| formula | symmetry | case | functional | remark | result |
|---|---|---|---|---|---|
| MgCN2 | R-3m | As_N center, 1 out of 32 | LDA | doubtful: it includes the strain energy of another functional's geometry | substitution energy 5.00 eV |
| intermetallic Ba2SnBi2 | P4/mbm | - | r2SCAN+SOC | - | calculated VBM–CBM gap 0.00 eV |
| HfRh3Ge2 | P63/mmc | - | PET-MAD-S 1.6 (machine-learned potential) | without LO-TO splitting | highest optical phonon frequency at Γ 244 cm⁻¹ |
| La5NS4 | I4/mmm | (110) surface, 5.7 Å film | HISS | - | mean density of states in a window of roughly ±0.2 eV centred on EF 0.317 states/eV per atom |
| intermetallic Hf5VRu4 | P4/mmm | (101) face, thickness t = 12.6 Å | PBEsol | not the ground state; doubtful | calculated VBM–CBM gap 0.00 eV |
| Ca3Pt6B2Si | C2/m | - | N12 | - | mean density of states in a window of roughly ±0.4 eV centred on EF 0.346 states/eV per atom |
| intermetallic MgAu2Bi | P4/mmm | (110) face, thickness t = 9.7 Å | BEEF-vdW | - | calculated VBM–CBM gap 0.00 eV |
| iron cobalt germanide Fe2CoGe | P4/mmm | V_Co (q = 0) center, 32-site supercell | PBEsol | - | mean density of states in a window of roughly ±0.4 eV centred on EF 0.945 states/eV per atom; spin polarization near EF -47.60 %; total magnetic moment per cell 40.02 Bohr magnetons; largest local magnetic moment (spin contribution) 2.241 Bohr magnetons |
| intermetallic Ir4Rh5Ni | P4/mmm | (110) face, thickness t = 7.6 Å | optPBE-vdW | - | net magnetic moment μ 0.00 μ_B/atom |
| intermetallic Mo6Cr7 | R-3m | - | r²SCAN | - | mean density of states in a window of roughly ±0.4 eV centred on EF 1.052 states/eV per atom; VRH shear modulus G 76.53 GPa; Hill-averaged Young's modulus 209.9 GPa; elastic constant C11 387.5 GPa; elastic constant C12 244.8 GPa; elastic constant C13 189.1 GPa |
| Cu2Sn2As2PSb | P1 | - | PET-OMat-S (machine-learned potential) | - | shear sound speed (polycrystalline) 1.613 km/s; Debye characteristic temperature from elastic data 185.4 K |
| zinc tin arsenide Zn2SnAs3 | Cc | (010) face, thickness t = 6.1 Å | HISS | - | vacuum work function 5.97 eV |